According to r2SCAN on HSE06 geometries, a defect pair of N-site S and N-site O in zinc-blende BN (charge state +1, total spin 1/2, point group approx. Cs) (remark: this charge is never the stable one) has a total spin-up minus spin-down population of the B atoms of 0.76 electrons, a total spin-up minus spin-down population of the N atoms of 0.11 electrons, a total spin-up minus spin-down population of the O atoms of 0.08 electrons and a total spin-up minus spin-down population of the S atoms of 0.05 electrons.